Computed values

Cu5RuO4 (P2/m) by r²SCAN -> volume 11.5 Å^3/atom
CoPdP (Pnma) by r²SCAN -> net magnetization 0.00 μB per atom
Zn2GeO3 (P-1, #2) by r²SCAN -> volume 13.7 Å^3/atom
Sr5GeAs2 (Pnma) by r²SCAN -> E_form -0.92 eV per atom